DFT results

- interstitial Mg in amorphous GeO2, charge 0, mean over cells' lowest sites: HSE06 on r²SCAN geometries (remark: not checked against measurements; a learned potential made the glass) solution energy (against a free Mg atom) -4.49 eV
- amorphous SiC:H dielectric whose H atomic fraction is 42% (represented by Si40C44H60), one HF molecule, at one cell's lowest site, centred 2.38 Å from the nearest atom of the undisturbed glass, closest contact H to C 1.79 Å: r²SCAN on r²SCAN+rVV10 geometries (remark: not checked against measurements; the glass is a bond-switching model) solution energy (from the free gas, negative if bound) -0.36 eV
- Nb in Im-3m, cubic, nitrogen interstitial defect (N_{i}), most stable site, N next to 6 Nb, N taken from NH3 with release of H2: RPBE on rescaled r²SCAN geometries (remark: the same calculation in r2SCAN missed its lab check on heats of solution) solution energy (without zero-point energy) -1.28 eV, solution energy (with zero-point energy from r2SCAN) -1.68 eV
- NiAl in Pm-3m, B trapped at a vacancy of Ni, B next to 8 Al and 6 Ni, including the vacancy's formation, B taken from B2H6 with release of H2, removed Ni referred to the pure element: r²SCAN (remark: not checked against measurements) solution energy (without zero-point energy) 2.86 eV, solution energy (with zero-point energy) 2.47 eV
- extra zinc atom in phosphosilicate glass with a 1:8 P-to-Si ratio, charge +1, Fermi level at mid-gap, mean over cells' lowest sites: DD-PBE0 on r²SCAN geometries (remark: not checked against measurements; the glass is a bond-switching model) solution energy (against a free Zn atom) -0.39 eV
- RuAl in Pm-3m, cubic, sulfur interstitial defect (S_{i}), most stable site, S next to 2 Al and 4 Ru, S taken from S2 gas: RPBE on rescaled r²SCAN geometries (remark: not checked against measurements) solution energy (without zero-point energy) 2.35 eV, solution energy (with zero-point energy from r2SCAN) 2.42 eV
- TaC in Fm-3m, cubic, platinum substituting for tantalum (Pt_{Ta}): optB86b-vdW on r²SCAN geometries (remark: not checked against measurements) solution energy (against bulk Pt and bulk Ta) 5.33 eV
- an extra Na atom in amorphous SiOCN with 11% H, charge +1, Fermi level at mid-gap, mean over cells' lowest sites: r²SCAN+rVV10 on r²SCAN geometries (remark: not checked against measurements; the glass is a bond-switching model; the glass settled further in some cells) solution energy (against bulk Na) -1.52 eV, solution energy (against a free Na atom) -2.65 eV
- interstitial V in amorphous Ta4N5, relaxed from the largest voids, mean over sites: PBEsol on r²SCAN geometries (remark: not checked against measurements; a learned potential made the glass; the glass settled further at some sites) solution energy (against bulk V) -0.48 eV
- amorphous SiBCN with 8% H (modelled as Si28B24N54C8H10), one triplet O2 molecule, at one cell's lowest site, centred 2.52 Å from the nearest atom of the undisturbed glass, closest contact O to H 2.30 Å: r²SCAN on r²SCAN+rVV10 geometries (remark: not checked against measurements; the glass is a bond-switching model; the search can miss sites where the gas takes an electron or reacts) solution energy (from the free gas, negative if bound) -0.01 eV
- interstitial In in amorphous Al2O3, charge +3, Fermi level at mid-gap, mean over cells' lowest sites: r²SCAN+rVV10 on r²SCAN geometries (remark: not checked against measurements; a learned potential made the glass) solution energy (against bulk In) 1.98 eV, solution energy (against a free In atom) -0.66 eV
- OsAl in Pm-3m, cubic, boron interstitial defect (B_{i}), most stable site, B next to 2 Al and 4 Os, B taken from B2H6 with release of H2: r²SCAN+rVV10 on rescaled r²SCAN geometries (remark: not checked against measurements) solution energy (without zero-point energy) 1.08 eV, solution energy (with zero-point energy from r2SCAN) 0.77 eV